[r2SCAN] Ti7MoN8 (Fm-3m): ε″ (interband, 3 eV) = 3.0, ε″ (interband, 5 eV) = 5.7
[r2SCAN] Mg6Pd5In (Immm): ε″ (interband, 3 eV) = 7.3, ε″ (interband, 5 eV) = 4.0
[r2SCAN] YSc2Au (Immm): ε″ (interband, 3 eV) = 7.3, ε″ (interband, 5 eV) = 4.5
[r2SCAN] SrPd5Au7 (Imm2): ε″ (interband, 3 eV) = 11, ε″ (interband, 5 eV) = 5.3
[r2SCAN] Sr5Cu4 (P63/mcm): ε″ (interband, 3 eV) = 5.6, ε″ (interband, 5 eV) = 2.2
[r2SCAN] La2RhPt6B (R-3m): ε″ (interband, 0.5 eV) = 61, ε″ (interband, 0.75 eV) = 56, ε″ (interband, 1 eV) = 45, ε″ (interband, 1.25 eV) = 34, ε″ (interband, 1.5 eV) = 21, ε″ (interband, 2 eV) = 23
[r2SCAN] LuOs2Si2 (I4/mmm): ε″ (interband, 3 eV) = 11, ε″ (interband, 5 eV) = 9.6
[r2SCAN] Hf3Al3C5 (P6_3/mmc): ε″ (interband, 3 eV) = 6.0, ε″ (interband, 5 eV) = 8.3